Simulation summary

crystal, theory, remark, electron barrier [eV], hole barrier [eV]
TiN(100)/CaPtO3(011), r2SCAN+rVV10 with HSE06 band edges, this method failed a lab check: a barrier's change between two metals on one substrate, 1.31, 1.80